DFT results

F-decorated V_O near the interface between HfO2 and GaN(0001), 0.8 Å into the amorphous HfO2 from interface 1, the Ga face, (0001), of GaN against HfO2 by HISS (remark: one site in one model; includes a wider rearrangement of the stack; not checked against measurements) => binding energy Eb referenced to an isolated F atom, positive for a bound state, with the defect charge unchanged at +1 6.68 eV, BE w.r.t. free F atom (positive = bound, EF at GaN CB edge) 5.07 eV